Within DFT (r2SCAN), Ti2TaAl3 (Cmmm) is found to have a volume of 16 Å³ per atom.
Within DFT (PBEsol), InGa3P2Sb2 (Pm) is found to have a volume of 25 Å³ per atom.
Within DFT (PBEsol), Sr₂ZnPAs (No. 36) is found to have a volume of 25 Å³ per atom.
Zr₃SSe₃Te₂ (No. 156) was studied in HSE06+D3(BJ), where its volume equals 25 Å³ per atom.
Within DFT (LDA), LiTi2C (R3m) is found to have a volume of 14 Å³ per atom.
CsZnAs (No. 12) was studied in DFT (PBEsol), where its volume equals 32 Å³ per atom.
Within DFT (r2SCAN), W₂Co (No. 69) is found to have a volume of 14 Å³ per atom.
Nb₂In (No. 139) was studied in DFT (PBEsol), where its volume equals 19 Å³ per atom.
Within r2SCAN+rVV10, Au₄CaSb₂ (No. 166) is found to have a volume of 22 Å³ per atom.
CaY₂F₈ (No. 12) was studied in DFT (PBEsol), where its volume equals 15 Å³ per atom.
Sr₂CdI₆ (No. 162) was studied in MACE-MPA-0+D3(BJ) (machine-learned potential), where its volume equals 42 Å³ per atom.
GaGeSb (P-3m1) was studied in HSE12s+SOC, where its volume equals 27 Å³ per atom.
Within AM05, Ba₂LuWO₆ (No. 12) is found to have a volume of 14 Å³ per atom.
Fr₄Na₄Te₃Se (No. 107) (+2% uniaxial strain along [110]) was studied in hybrid DFT (HSE06), where its volume equals 41 Å³ per atom.
InGa₂AlSb₄ (No. 38) (-3% biaxial strain in the (100) plane) was studied in DFT (PBEsol), where its volume equals 29 Å³ per atom.
Ti4WRu (P4/mmm) was studied in MACE-MPA-0 (machine-learned potential), where its volume equals 16 Å³ per atom.